First-principles data

Mn6Fe3CoNi2 (Cm, #8) was studied in MACE-MPA-0 (machine-learned potential), where its shear modulus (Hill average) equals 98.04 GPa, its Young's modulus (Hill average) equals 244.4 GPa, its highest zone-centre vibration of the computed cell equals 250.5 cm⁻¹, its energy of mixing from Mn2FeNi and Mn2FeCo in the Cm structure equals 0.116 meV/atom, its Poisson's ratio (Hill average) equals 0.247 and its longitudinal speed of sound in a polycrystal equals 5.802 km/s.
La2GaTe (Cmcm, #63) was studied in SevenNet-l3i5 (machine-learned potential), where its shear modulus (Hill average) equals 15.81 GPa, its Young's modulus (Hill average) equals 42.57 GPa, its Poisson's ratio (Hill average) equals 0.347, its longitudinal speed of sound in a polycrystal equals 3.278 km/s, its transverse speed of sound in a polycrystal equals 1.587 km/s and its elastic Debye temperature equals 168.3 K.
Co8NiAg (P3m1, #156) was studied in PET-OMat-S (machine-learned potential), where its shear modulus (Hill average) equals 74.16 GPa, its Young's modulus (Hill average) equals 194.4 GPa, its elastic constant C11 equals 298.1 GPa, its elastic constant C12 equals 137.1 GPa, its elastic constant C13 equals 92.18 GPa and its elastic constant C33 equals 304.0 GPa.
Mn3Fe2Co2 (R3m, #160) was studied in MEAM (force field), where its shear modulus (Hill average) equals 54.14 GPa, its Young's modulus (Hill average) equals 146.7 GPa, its elastic constant C11 equals 256.4 GPa, its elastic constant C12 equals 128.6 GPa, its elastic constant C13 equals 118.0 GPa and its elastic constant C33 equals 274.0 GPa.
AgZn2GaS2Se2 (Cm, #8) was studied in PBEsol, where its shear modulus (Hill average) equals 23.76 GPa, its Young's modulus (Hill average) equals 63.61 GPa, its Poisson's ratio (Hill average) equals 0.339, its longitudinal speed of sound in a polycrystal equals 4.387 km/s, its transverse speed of sound in a polycrystal equals 2.167 km/s and its elastic Debye temperature equals 259.4 K.
MnFeAl (P4/nmm, #129) was studied in MACE-MPA-0 (machine-learned potential), where its shear modulus (Hill average) equals 84.52 GPa, its Young's modulus (Hill average) equals 205.5 GPa, its elastic constant C11 equals 177.4 GPa, its elastic constant C12 equals 72.49 GPa, its elastic constant C13 equals 97.79 GPa and its elastic constant C33 equals 203.4 GPa.
Within PET-MAD-S 1.6 (machine-learned potential), Al3BAs2P2 (Cm) is found to have a shear modulus (Hill average) of 56.26 GPa, a Young's modulus (Hill average) of 138.1 GPa, a highest zone-centre vibration of the computed cell of 605.4 cm⁻¹, an energy of mixing from Al3BAs4 and Al3BP4 in the Cm structure of -7.024 meV/atom, a Poisson's ratio (Hill average) of 0.227 and a Vickers hardness (empirical estimate) of 8.495 GPa.
ordered In0.6Ga0.4P (I-4m2, #119) was studied in PET-OMAD-S (machine-learned potential), where its shear modulus (Hill average) equals 34.55 GPa, its Young's modulus (Hill average) equals 88.95 GPa, its elastic constant C11 equals 123.5 GPa, its elastic constant C12 equals 30.61 GPa, its elastic constant C13 equals 54.39 GPa and its elastic constant C33 equals 101.9 GPa.
Within PET-OMAD-S (machine-learned potential), K4SnPbSe2Te2 (Pm) is found to have a shear modulus (Hill average) of 8.53 GPa, a Young's modulus (Hill average) of 21.36 GPa, a highest zone-centre vibration of the computed cell of 215.4 cm⁻¹, an energy of mixing from K2PbSeTe and K2SnSeTe in the P21/m structure of -0.096 meV/atom, a Poisson's ratio (Hill average) of 0.253 and a longitudinal speed of sound in a polycrystal of 2.609 km/s.
Within PET-OMAD-S (machine-learned potential), LaPtAuGa2 (P4/nmm, #129) is found to have a shear modulus (Hill average) of 15.60 GPa, a Young's modulus (Hill average) of 44.60 GPa, a Poisson's ratio (Hill average) of 0.430, a longitudinal speed of sound in a polycrystal of 3.351 km/s, a transverse speed of sound in a polycrystal of 1.177 km/s and an elastic Debye temperature of 147.3 K.
Within rVV10, RhPoBr (C2/m) is found to have a shear modulus (Hill average) of 17.81 GPa, a Young's modulus (Hill average) of 46.41 GPa and a Poisson's ratio (Hill average) of 0.303.
Within PET-MAD-S 1.6 (machine-learned potential), Zr2Sn (I4/mmm) is found to have a shear modulus (Hill average) of 25.03 GPa, a Young's modulus (Hill average) of 69.63 GPa, an elastic constant C11 of 123.7 GPa, an elastic constant C12 of 122.7 GPa, an elastic constant C13 of 81.38 GPa and an elastic constant C33 of 143.1 GPa.
Within PET-OMat-S (machine-learned potential), Sc2TaV5Ru8 (I4/mmm, #139) is found to have a shear modulus (Hill average) of 88.89 GPa, a Young's modulus (Hill average) of 232.7 GPa, a highest zone-centre vibration of the computed cell of 315.0 cm⁻¹, an energy of mixing from ScV3Ru4 and ScTa3Ru4 in the P4/mmm structure of 9.743 meV/atom, a Poisson's ratio (Hill average) of 0.309 and a longitudinal speed of sound in a polycrystal of 5.813 km/s.
Within r2SCAN, CsBrF (I4/mmm) is found to have a shear modulus (Hill average) of 7.91 GPa, a Young's modulus (Hill average) of 20.99 GPa, an elastic constant C11 of 26.78 GPa, an elastic constant C12 of 14.61 GPa, an elastic constant C13 of 12.66 GPa and an elastic constant C33 of 56.01 GPa.
CaSn2Bi2 (R-3m, #166) was studied in PET-OMat-S (machine-learned potential), where its shear modulus (Hill average) equals 18.78 GPa, its Young's modulus (Hill average) equals 47.46 GPa, its elastic constant C11 equals 65.83 GPa, its elastic constant C12 equals 20.66 GPa, its elastic constant C13 equals 23.70 GPa and its elastic constant C33 equals 40.42 GPa.
Ga2MnWO8 (Cmmm, #65) was studied in MACE-MPA-0 (machine-learned potential), where its shear modulus (Hill average) equals 84.98 GPa, its Young's modulus (Hill average) equals 217.4 GPa, its Poisson's ratio (Hill average) equals 0.279, its longitudinal speed of sound in a polycrystal equals 6.505 km/s, its transverse speed of sound in a polycrystal equals 3.600 km/s and its elastic Debye temperature equals 542.1 K.
Within MACE-MPA-0 (machine-learned potential), TiPdCuIn (F-43m) is found to have a shear modulus (Hill average) of 42.06 GPa, a Young's modulus (Hill average) of 113.3 GPa, an elastic constant C11 of 144.3 GPa, an elastic constant C12 of 113.7 GPa, an elastic constant C44 of 80.33 GPa and a Poisson's ratio (Hill average) of 0.347.
Within SevenNet-0 (machine-learned potential), Ta3Mo5 (I4/mmm) is found to have a shear modulus (Hill average) of 37.15 GPa, a Young's modulus (Hill average) of 105.7 GPa, an elastic constant C11 of 279.3 GPa, an elastic constant C12 of 204.4 GPa, an elastic constant C13 of 195.4 GPa and an elastic constant C33 of 282.6 GPa.
PbSn3Te2Se2 (Cmmm, #65) was studied in PBEsol, where its shear modulus (Hill average) equals 29.74 GPa, its Young's modulus (Hill average) equals 74.47 GPa, its highest zone-centre vibration of the computed cell equals 135.2 cm⁻¹, its Poisson's ratio (Hill average) equals 0.252, its longitudinal speed of sound in a polycrystal equals 3.610 km/s and its transverse speed of sound in a polycrystal equals 2.079 km/s.
Within PET-OMat-S (machine-learned potential), AuCu4 (Immm, #71) is found to have a shear modulus (Hill average) of 38.39 GPa, a Young's modulus (Hill average) of 105.6 GPa, a Poisson's ratio (Hill average) of 0.375, a longitudinal speed of sound in a polycrystal of 4.097 km/s, a transverse speed of sound in a polycrystal of 1.833 km/s and an elastic Debye temperature of 261.1 K.
W7Ni6 (R-3m) was studied in PET-OMat-S (machine-learned potential), where its shear modulus (Hill average) equals 92.43 GPa, its Young's modulus (Hill average) equals 247.5 GPa, its elastic constant C11 equals 396.3 GPa, its elastic constant C12 equals 216.4 GPa, its elastic constant C13 equals 175.9 GPa and its elastic constant C33 equals 379.5 GPa.
Within MACE-MPA-0 (machine-learned potential), indium vanadate (I41/a, #88) is found to have a shear modulus (Hill average) of 27.39 GPa, a Young's modulus (Hill average) of 76.75 GPa, an elastic constant C11 of 238.7 GPa, an elastic constant C12 of 136.5 GPa, an elastic constant C13 of 93.49 GPa and an elastic constant C33 of 128.4 GPa.
Within MACE-MPA-0 (machine-learned potential), B3AlNAs3 (Amm2) is found to have a shear modulus (Hill average) of 59.97 GPa, a Young's modulus (Hill average) of 157.0 GPa, a highest zone-centre vibration of the computed cell of 550.0 cm⁻¹, a Poisson's ratio (Hill average) of 0.309, a longitudinal speed of sound in a polycrystal of 6.861 km/s and a transverse speed of sound in a polycrystal of 3.605 km/s.
Within MACE-MPA-0+D3(BJ) (machine-learned potential), TiSn4S7Se3 (P3m1) is found to have a shear modulus (Hill average) of 22.70 GPa, a Young's modulus (Hill average) of 56.67 GPa, an elastic constant C11 of 125.5 GPa, an elastic constant C12 of 42.69 GPa, an elastic constant C13 of 9.96 GPa and an elastic constant C33 of 36.12 GPa.
Ca2Pb3As3O12Cl (P63/m, #176) was studied in MACE-MPA-0 (machine-learned potential), where its shear modulus (Hill average) equals 27.26 GPa, its Young's modulus (Hill average) equals 70.65 GPa, its elastic constant C11 equals 88.79 GPa, its elastic constant C12 equals 31.58 GPa, its elastic constant C13 equals 43.58 GPa and its elastic constant C33 equals 110.4 GPa.
CaBi2O6 (P-31m, #162) was studied in MACE-MPA-0 (machine-learned potential), where its shear modulus (Hill average) equals 35.76 GPa, its Young's modulus (Hill average) equals 93.43 GPa, its elastic constant C11 equals 180.1 GPa, its elastic constant C12 equals 102.0 GPa, its elastic constant C13 equals 45.69 GPa and its elastic constant C33 equals 77.00 GPa.
GeSi13 (R3m) was studied in MACE-MPA-0 (machine-learned potential), where its shear modulus (Hill average) equals 48.27 GPa, its Young's modulus (Hill average) equals 121.8 GPa, its elastic constant C11 equals 161.0 GPa, its elastic constant C12 equals 53.36 GPa, its elastic constant C13 equals 41.05 GPa and its elastic constant C33 equals 172.2 GPa.
Within MACE-MPA-0 (machine-learned potential), ScCo4Sb2 (P42/mnm, #136) is found to have a shear modulus (Hill average) of 50.52 GPa, a Young's modulus (Hill average) of 135.6 GPa, an elastic constant C11 of 169.7 GPa, an elastic constant C12 of 130.0 GPa, an elastic constant C13 of 118.3 GPa and an elastic constant C33 of 221.8 GPa.
Pt2CoPdNi4Si4 (I4mm) was studied in PET-OMat-S (machine-learned potential), where its shear modulus (Hill average) equals 68.04 GPa, its Young's modulus (Hill average) equals 183.3 GPa, its highest zone-centre vibration of the computed cell equals 450.7 cm⁻¹, its energy of mixing from PtPdNi2Si2 and PtCoNi2Si2 in the P4mm structure equals 2.896 meV/atom, its Poisson's ratio (Hill average) equals 0.347 and its longitudinal speed of sound in a polycrystal equals 5.394 km/s.
Within rVV10, Ac2SiBr2 (P-3m1) is found to have a shear modulus (Hill average) of 15.78 GPa, a Young's modulus (Hill average) of 39.94 GPa, an elastic constant C11 of 65.50 GPa, an elastic constant C12 of 24.08 GPa and an elastic constant C13 of 20.97 GPa.
Cu2MnSiS4 (I-42m, #121) was studied in SevenNet-0 (machine-learned potential), where its shear modulus (Hill average) equals 21.01 GPa, its Young's modulus (Hill average) equals 57.70 GPa, its elastic constant C11 equals 91.28 GPa, its elastic constant C12 equals 68.11 GPa, its elastic constant C13 equals 66.31 GPa and its elastic constant C33 equals 97.01 GPa.
Within PET-OMat-S (machine-learned potential), RuNi3SiGe (Pm) is found to have a shear modulus (Hill average) of 55.72 GPa, a Young's modulus (Hill average) of 152.4 GPa, a highest zone-centre vibration of the computed cell of 394.0 cm⁻¹, an energy of mixing from RuNi3Ge2 and RuNi3Si2 in the Pmc21 structure of 5.925 meV/atom, a Poisson's ratio (Hill average) of 0.367 and a longitudinal speed of sound in a polycrystal of 5.565 km/s.